First-principles data

At the WC level, La2ScAg intermetallic (P4mm) (remark: doubtful: it includes the strain energy of another functional's geometry) shows a ΔE_f of -0.08 eV/atom. At the hybrid DFT (HSE06) level, the (110) surface plane of Ti8Ir2Ga intermetallic (C2/m) (8.2-Å-thick slab) shows a calculated bandgap energy of 0.00 eV. According to vdW-DF-C09, the neutral Cu interstitial in InGa4AsSb4 (Cm) (30-atom supercell, referenced to the pure elements) (remark: doubtful: it includes the strain energy of another functional's geometry) has a ΔE_f of 1.59 eV. According to LDA (VWN), a (0001) thin film of Ca3Mg4Y2 intermetallic (with a thickness of about 10 Å, orientation given in the ordered crystal's own axes) has a N(E) within ~0.2 eV of E_F of 1.034 states/eV per atom. At the hybrid DFT (HSE06) level, ordered ZnS0.25Te0.75 (I-42m) shows a cell volume per atom of 26.4 A^3/atom. At the mBEEF level, the rubidium silver mercury telluride RbAgHgTe2 (C2/m) shows a hole effective mass (harmonic mean over directions) of 0.203 m_0. According to MS-PBEl, a neutral Cu-site vacancy in cubic perovskite potassium copper fluoride (40-atom supercell, referenced to the pure elements) (remark: doubtful: it includes the strain energy of another functional's geometry) has a ΔE_f of 1.34 eV. At the r2SCAN+SOC level, Cs2TaBr3ClI2 (Fmm2) shows a ΔH_mix relative to Cs2TaCl4I2 (I4/mmm) and Cs2TaBr4I2 (I4/mmm) of 0.637 meV per atom.